First-principles data

amorphous indium gallium zinc oxide with an atomic ratio of In:Ga:Zn = 1:3:2, O atom (bonded to 1 In, 1 Ga and 1 Zn; to 1 In, 1 Ga and 2 Zn without the defect; 2.70 Å from the defect) at interstitial H (charge +1; as a hydroxyl; nearest metals Ga at 2.3 Å, Zn at 2.4 Å, Zn at 2.4 Å, Ga at 2.7 Å and Zn at 2.7 Å) / LAK on r²SCAN geometries (remark: such values missed their lab check; a learned potential made the glass) / electric quadrupole coupling constant C_Q of the O-17 nucleus: 4.52 MHz
amorphous In-Ga mixed oxide with a molar In-to-Ga ratio of 1:1, O atom (bonded to 1 In and 2 Ga; 3.33 Å from the defect) at interstitial H (charge +1; as a hydroxyl; nearest metals In at 2.7 Å, In at 2.7 Å, In at 2.8 Å, Ga at 3.0 Å and Ga at 3.4 Å) / HSE06 on r²SCAN geometries (remark: such values missed their lab check; a learned potential made the glass) / electric quadrupole coupling constant C_Q of the O-17 nucleus: 5.52 MHz
amorphous In-Zn mixed oxide with a molar In-to-Zn ratio of 2:1, O atom (bonded to 2 In and 2 Zn; to 2 In and 1 Zn without the defect; 2.96 Å from the defect) at two interstitial H from a split H2 (charge 0; as one H on metal and a hydroxyl; the metals nearest to either H are Zn at 1.6 Å, Zn at 1.7 Å, In at 2.6 Å, Zn at 2.6 Å and In at 2.6 Å) / HSE06 on r²SCAN geometries (remark: such values missed their lab check; a learned potential made the glass) / electric quadrupole coupling constant C_Q of the O-17 nucleus: 3.81 MHz
amorphous indium gallium zinc oxide with an atomic ratio of In:Ga:Zn = 10:1:1, O atom (bonded to 4 In; 2.82 Å from the defect) at interstitial H (charge +1; as a hydroxyl; nearest metals In at 2.5 Å, In at 2.6 Å, In at 2.6 Å, In at 2.7 Å and In at 3.2 Å) / r²SCAN (remark: such values missed their lab check; a learned potential made the glass) / electric quadrupole coupling constant C_Q of the O-17 nucleus: 1.84 MHz / η (EFG): 0.81
amorphous In-Ga-Zn oxide (In:Ga:Zn = 2:3:1), O atom (bonded to 2 In and 2 Zn; 3.74 Å from the defect) at an O vacancy with one H 2.5 Å away (charge -1; as H on metal; the missing O was bonded to 2 In, 1 Ga and 1 Zn; the metals nearest to the vacant site are In at 1.6 Å, Ga at 1.7 Å, Zn at 2.3 Å, In at 2.6 Å and In at 3.5 Å) / r²SCAN (remark: such values missed their lab check; a learned potential made the glass; metals trap two of the electrons, and in HSE06 such forms are almost never as stable as charge +1) / electric quadrupole coupling constant C_Q of the O-17 nucleus: -1.94 MHz / η (EFG): 0.17
amorphous In-Ga mixed oxide with a molar In-to-Ga ratio of 2:1, O atom (bonded to 3 In and 1 Ga; 3.75 Å from the defect) at an O vacancy holding one H (charge -1; as H on metal; the missing O was bonded to 3 In and 1 Ga; nearest metals In at 1.9 Å, Ga at 2.1 Å, In at 2.1 Å, In at 2.6 Å and In at 3.3 Å) / r²SCAN (remark: such values missed their lab check; a learned potential made the glass; the structure isn't a minimum in HSE06; it may ionize in a larger cell; metals trap two of the electrons, and in HSE06 such forms are almost never as stable as charge +1) / electric quadrupole coupling constant C_Q of the O-17 nucleus: 2.36 MHz / η (EFG): 0.53
amorphous In-Zn oxide (In:Zn = 5:1), O atom (bonded to 4 In; 2.72 Å from the defect) at an O vacancy holding two H (charge 0; as two H on metals; the missing O was bonded to 3 In; nearest metals In at 1.8 Å, In at 2.3 Å, In at 2.4 Å, In at 3.1 Å and In at 3.3 Å) / r²SCAN (remark: such values missed their lab check; a learned potential made the glass; the sign means little, as η is near 1) / electric quadrupole coupling constant C_Q of the O-17 nucleus: 2.39 MHz / η (EFG): 0.96
amorphous indium gallium zinc oxide with an atomic ratio of In:Ga:Zn = 4:1:1, O atom (bonded to 3 In and 1 Zn; 3.57 Å from the defect) at interstitial H (charge +1; as a hydroxyl; nearest metals In at 2.5 Å, In at 2.5 Å, In at 2.8 Å, In at 3.0 Å and In at 3.3 Å) / LAK on r²SCAN geometries (remark: such values missed their lab check; a learned potential made the glass) / electric quadrupole coupling constant C_Q of the O-17 nucleus: -2.23 MHz
amorphous indium gallium zinc oxide with an atomic ratio of In:Ga:Zn = 3:2:1, O atom (bonded to 1 In, 1 Ga and 1 Zn at 1.82 to 2.13 Å), quenched structure 8, no defects / LAK on r²SCAN geometries (remark: such values missed their lab check; a learned potential made the glass) / electric quadrupole coupling constant C_Q of the O-17 nucleus: 2.92 MHz
amorphous Ga-Zn oxide (Ga:Zn = 1:1), O atom (bonded to 2 Ga and 1 Zn at 1.83 to 2.01 Å), defect-free, quenched sample 8 / r²SCAN with semicore states (remark: such values missed their lab check; a learned potential made the glass) / electric quadrupole coupling constant C_Q of the O-17 nucleus: 5.15 MHz
amorphous In-Ga mixed oxide with a molar In-to-Ga ratio of 1:2, O atom (bonded to 2 In and 1 Ga; 2.55 Å from the defect) at an O vacancy holding two H (charge 0; as two H on metals; the missing O was bonded to 1 In and 2 Ga; nearest metals Ga at 2.0 Å, Ga at 2.2 Å, In at 2.3 Å, Ga at 2.8 Å and Ga at 3.5 Å) / r²SCAN (remark: such values missed their lab check; a learned potential made the glass) / electric quadrupole coupling constant C_Q of the O-17 nucleus: 4.77 MHz / η (EFG): 0.47
amorphous Ga-Zn oxide (Ga:Zn = 1:2), O atom (neighbours Ga at 1.83 Å (which has 4 O), Zn at 1.91 Å (4 O), Zn at 1.95 Å (4 O); 3.77 Å from the defect) at an O vacancy holding one H (charge -1; as H on metal; the missing O was bonded to 4 Zn; nearest metals Zn at 1.8 Å, Zn at 1.8 Å, Zn at 2.0 Å, Zn at 2.2 Å and Ga at 3.1 Å) / HSE06 on r²SCAN geometries (remark: such values missed their lab check; a learned potential made the glass; it may ionize in a larger cell; metals trap two of the electrons, and in HSE06 such forms are almost never as stable as charge +1) / electric quadrupole coupling constant C_Q of the O-17 nucleus: 4.40 MHz / η (EFG): 0.80
amorphous Ga-Zn mixed oxide with a molar Ga-to-Zn ratio of 2:1, O atom (bonded to 2 Ga and 1 Zn; 2.60 Å from the defect) at interstitial H (charge -1; as a hydroxyl; nearest metals Zn at 2.4 Å, Ga at 2.4 Å, Ga at 2.4 Å, Zn at 2.5 Å and Ga at 2.6 Å) / r²SCAN (remark: such values missed their lab check; a learned potential made the glass; metals trap two of the electrons; includes a lasting rearrangement of the glass) / electric quadrupole coupling constant C_Q of the O-17 nucleus: 4.96 MHz / η (EFG): 0.26
amorphous indium gallium zinc oxide with an atomic ratio of In:Ga:Zn = 3:1:1, O atom (bonded to 1 In, 2 Ga and 1 Zn; 3.72 Å from the defect) at interstitial H (charge +1; as a hydroxyl; nearest metals Zn at 2.3 Å, Zn at 2.5 Å, In at 2.6 Å, In at 2.8 Å and In at 2.8 Å) / HSE06 on r²SCAN geometries (remark: such values missed their lab check; a learned potential made the glass; includes a lasting rearrangement of the glass) / electric quadrupole coupling constant C_Q of the O-17 nucleus: 3.19 MHz
amorphous indium gallium zinc oxide with an atomic ratio of In:Ga:Zn = 1:3:6, O atom (bonded to 1 Ga and 2 Zn; 3.02 Å from the defect) at an O vacancy holding one H (charge -1; as H on metal; the missing O was bonded to 1 Ga and 3 Zn; nearest metals Zn at 1.5 Å, Ga at 1.7 Å, Zn at 2.0 Å, Zn at 2.3 Å and Ga at 3.4 Å) / LAK on r²SCAN geometries (remark: such values missed their lab check; a learned potential made the glass; metals trap two of the electrons, and in HSE06 such forms are almost never as stable as charge +1) / electric quadrupole coupling constant C_Q of the O-17 nucleus: 4.25 MHz
amorphous In-Ga mixed oxide with a molar In-to-Ga ratio of 1:5, O atom (bonded to 3 Ga; 3.32 Å from the defect) at an O vacancy (charge 0; the missing O was bonded to 2 In and 2 Ga; nearest metals Ga at 1.0 Å, Ga at 2.2 Å, In at 2.2 Å, In at 2.8 Å and Ga at 3.2 Å) / LAK on r²SCAN geometries (remark: such values missed their lab check; a learned potential made the glass) / electric quadrupole coupling constant C_Q of the O-17 nucleus: 5.71 MHz
amorphous Ga-Zn oxide (Ga:Zn = 1:5), O atom (bonded to 4 Zn at 1.96 to 2.01 Å), defect-free, quenched sample 6 / LAK on r²SCAN geometries (remark: such values missed their lab check; a learned potential made the glass) / electric quadrupole coupling constant C_Q of the O-17 nucleus: 2.00 MHz
amorphous Ga2O3, O atom (bonded to 3 Ga; 2.51 Å from the defect) at interstitial H (charge -1; as H on metal; nearest metals Ga at 1.6 Å, Ga at 1.8 Å, Ga at 2.8 Å, Ga at 2.9 Å and Ga at 3.0 Å) / r²SCAN (remark: such values missed their lab check; a learned potential made the glass; usually not the lowest form at this charge) / electric quadrupole coupling constant C_Q of the O-17 nucleus: 5.95 MHz / η (EFG): 0.23
amorphous Ga-Zn oxide (Ga:Zn = 5:1), O atom (of a hydroxyl; neighbours Ga at 1.90 Å (which has 4 O), Ga at 2.04 Å (5 O); H at 0.982 Å; 0.98 Å from the defect) at interstitial H (charge +1; as a hydroxyl; nearest metals Ga at 2.3 Å, Ga at 2.4 Å, Ga at 2.6 Å, Zn at 2.6 Å and Ga at 3.1 Å) / r²SCAN (remark: such values missed their lab check; a learned potential made the glass) / electric quadrupole coupling constant C_Q of the O-17 nucleus: 6.01 MHz / η (EFG): 0.73
amorphous In-Ga-Zn oxide (In:Ga:Zn = 1:2:1), O atom (bonded to 1 In and 2 Ga; 2.75 Å from the defect) at an O vacancy holding two H (charge 0; as two H on metals; the missing O was bonded to 2 Ga and 1 Zn; nearest metals Ga at 1.7 Å, Zn at 2.6 Å, Ga at 2.6 Å, Ga at 3.1 Å and Ga at 3.1 Å) / r²SCAN (remark: such values missed their lab check; a learned potential made the glass; includes a lasting rearrangement of the glass) / electric quadrupole coupling constant C_Q of the O-17 nucleus: 5.74 MHz / η (EFG): 0.45
amorphous In-Ga oxide (In:Ga = 3:1), O atom (bonded to 4 In; 2.85 Å from the defect) at an O vacancy (charge 0; the missing O was bonded to 4 In; nearest metals In at 1.5 Å, In at 2.2 Å, In at 2.2 Å, In at 2.5 Å and In at 3.7 Å) / LAK on r²SCAN geometries (remark: such values missed their lab check; a learned potential made the glass) / electric quadrupole coupling constant C_Q of the O-17 nucleus: -1.84 MHz
a-InGaZnO₄, O atom (bonded to 1 Ga and 2 Zn; to 1 In, 1 Ga and 1 Zn without the defect; 2.12 Å from the defect) at an O vacancy (charge +2; the missing O was bonded to 1 In and 2 Zn; nearest metals Zn at 2.0 Å, In at 2.2 Å, Zn at 2.4 Å, Ga at 2.7 Å and Ga at 2.7 Å) / r²SCAN (remark: such values missed their lab check; a learned potential made the glass) / electric quadrupole coupling constant C_Q of the O-17 nucleus: 5.47 MHz / η (EFG): 0.55
amorphous indium gallium zinc oxide with an atomic ratio of In:Ga:Zn = 2:1:3, O atom (bonded to 2 In and 2 Zn at 1.94 to 2.27 Å), quenched structure 4, no defects / LAK on r²SCAN geometries (remark: such values missed their lab check; a learned potential made the glass; the sign means little, as η is near 1) / electric quadrupole coupling constant C_Q of the O-17 nucleus: -2.42 MHz
amorphous In-Zn mixed oxide with a molar In-to-Zn ratio of 1:3, O atom (bonded to 2 In and 2 Zn; 3.76 Å from the defect) at interstitial H (charge +1; as a hydroxyl; nearest metals Zn at 2.3 Å, Zn at 2.5 Å, Zn at 2.5 Å, Zn at 2.5 Å and In at 2.6 Å) / LAK on r²SCAN geometries (remark: such values missed their lab check; a learned potential made the glass) / electric quadrupole coupling constant C_Q of the O-17 nucleus: -0.79 MHz